First-principles data

When HfGe (P6₃/mmc) is calculated with DFT (r2SCAN), the abs(CQ) for Ge is 64.8 MHz and the highest NQR transition frequency for Ge is 10.8 MHz.
When KPdZrF₇ (Pnna) is calculated with DFT (r2SCAN), the abs(CQ) for Zr is 18.6 MHz and the highest NQR transition frequency for Zr is 4.98 MHz.